First-principles data

alpha-cristobalite SiO2 (101) surface carrying 4.9 × 10¹⁴ single silanols/cm², band of the Si-O stretch of OH bonded to Si (mixed with the bend of OH bonded to Si; motion of the slab's own bonds; the higher in wavenumber of 2 such; 4 modes per cell), 1.6 nm² cell by HSE06-D3(BJ) (remark: not checked against measurements) => IR intensity per cell with the field normal to the surface 240 km/mol